[DFT-r2SCAN] orthorhombic Ca2Pt3PdSi4 in C222, Pd_{Pt} (q = 0) defect (4-fold site), cell size N_atoms = 30: average DOS within approximately ±0.4 eV of the Fermi level = 0.399 states/eV per atom